Simulation summary

GGA-PBEsol predicts that the fcc Rh(111) / C40 NbSi2(0001) junction (listed from the bottom up, matched at 3:1 surface cells, strained by up to 1.5%, close-packed rows parallel) (remark: the same calculation in r2SCAN missed its lab check; an idealized interface) has a work of adhesion (between the lower Rh and the upper NbSi2) of 5.31 J/m².

r²SCAN gives the bcc W(110) / 4 atomic planes of W2N (fcc metal with ordered N in half of its octahedral holes)(001) / bcc W(110) junction (listed from the bottom up, matched at 8:3:8 surface cells, strained by up to 3%, each crystal's close-packed rows turned from the last one's by 8° then 8°) (remark: this method missed its lab check; an idealized interface; a layer is distorted or partly rebuilt; a lower structure may exist) a work of adhesion (between the W2N and the upper W) of 5.08 J/m².

RPBE predicts that the C11b MoSi<sub>2</sub>(110)/C11b MoSi<sub>2</sub>(110) contact with 3 atomic layers of Ta-terminated B1 TaN(111) inserted at the interface (listed from the bottom up, matched at 3:7:3 surface cells, strained by up to 3.3%, each crystal's close-packed rows turned from the last one's by 19° then 19°) (remark: the same calculation in r2SCAN missed its lab check; an idealized interface) has a work of adhesion (between the TaN and the upper MoSi2) of 4.24 J/m².

RPBE predicts that the fcc Cu(111) / bcc Mo(110) junction (the lowest in energy of 3 small samples, listed from the bottom up, matched at 10:8 surface cells, strained by up to 0.9%, each crystal's close-packed rows turned from the last one's by 6°, with about 50% of the atoms exchanged at random between the two interfacial planes) (remark: the same calculation in r2SCAN missed its lab check; the mixing is imposed, and needn't be stable) has a work of adhesion (between the lower Cu and the upper Mo, including the energy of unmixing) of 1.70 J/m².